First-principles data

1. m-hafnia, Nb$_\text{Hf}$-V$_\text{O}$, oxygen site having 4 hafnium neighbours, mean distance 2.20 Å, excess of spin-up over spin-down worth 2 μB at charge -1 and 1 μB at charge -2: HSE06 (remark: the host also self-traps holes; such energies were too low in their lab check) vertical emission energy for radiative hole capture at charge state -2 4.55 eV